DFT results

According to r2SCAN on r2SCAN+rVV10 geometries, an N atom (in C11H24HfN3; bonded to H, 2 C and Hf) of reacted HfCp(NMe2)3 (turned into C11H24HfN3 (with H from the slab, on O)) on (001)-oriented anatase TiO2 after surface hydroxylation (4.7 × 10¹⁴ terminal OH groups/cm²) (coverage 0.78 per nm²) (remark: the real surface's full reconstruction is left out; other products may be lower) has a Bader atomic charge q(N) in the electronic ground state of -1.20 e, a q_Bader(N) with the core hole (hole charge included) of -1.21 e and a Bader electrons gained by the adsorbate upon core-hole creation (overestimates the charge transfer) of 0.08.

At the r2SCAN+rVV10 level, the reaction SiH2CH3* → SiH(CH3)* + H* (decomposition of an adsorbed fragment; the group's H moves to a surface Si atom that is bonded to its site, and its Si atom bonds to a surface Si atom that is bonded to its site) at neighbouring atoms of two dimers in one row (Si-SiH2CH3 and Si-H) on Si(001)-(2×1) with no spectator adsorbates around the reaction site (2.36 nm² cell) (remark: not checked against measurements; a bare dimer is flat rather than buckled in some state) shows a reaction energy (ΔE_rxn) of -0.18 eV.

According to r²SCAN, Mo/Si-terminated A15 Mo3Si(100) under a thin melt-quenched SiO2 layer (layer of 38 atoms per nm², mean of 2 samples, 95 Å² surface cell) (remark: not checked against measurements; a learned potential made the layer) has a k∥-conserving fraction of electron reflection of 0.63 and a share of reflected electrons that change band of 0.48.

At the HSE level, Mo on Dy's site in Dy2O3 (Ia-3) (on the 8a site with 6 O neighbours at a mean 2.28 Å) shows a max. stable charge state q of 3 e and a lowest stable net charge of 0.00 e.

At the DFT-LDA level, an α-PbO2-type TiO2 supercell (8 formula units) containing 6 Ge on the Ti sublattice (one quasi-random cell, stress-free) (remark: the same calculation in r2SCAN+rVV10 missed its lab check; these methods wrongly put other TiO2 phases below rutile; the α-PbO2-type cell's phonons weren't tested) shows a total energy referenced to the rutile polymorph of 12.7 meV per formula unit.

At the r2SCAN+rVV10 level, tetrakis(dimethylamido)hafnium adsorbed on a full inhibitor layer of bis(dimethylamino)dimethylsilane (bound by SiMe2(NMe2)2 + H* → SiC4H12N* + C2H7N; 2.3 per nm²), less one molecule per cell, on m-ZrO2(-111) hydroxylated with 4.5 bridging OH nm⁻² (1.33 nm² cell) (remark: not checked against measurements) shows an E_ads of the molecule (negative = bound) of -1.99 eV.

According to B2GP-PLYP-D3(BJ)//ωB97X-D3(BJ), the SiH3 + Cl channel of gas-phase SiH3Cl dissociation (remark: not checked against measurements) has a bond dissociation energy D_0 of 4.58 eV.

At the r2SCAN+rVV10 level, a surface Si atom (bonded to 4 Co and 2 Si, and to Hf of the adsorbate; 1.5 Å below the adsorbate-free surface's top heavy atom) beside reacted HfCl4 (split into Cl3Hf (on Co and Si) and Cl (on Co and Si)) on (111)-oriented CoSi2 with a bare surface ending in the atomic planes Si, Co, Si (coverage 0.91 per nm²) (remark: other products may be lower) shows a shortest Si–Co bond of 2.24 Å, a Si-Co bond length (max) of 2.30 Å, a d(Si–Si) of 2.56 Å and an interatomic distance of the Si-Hf bond (substrate to adsorbate) of 3.05 Å.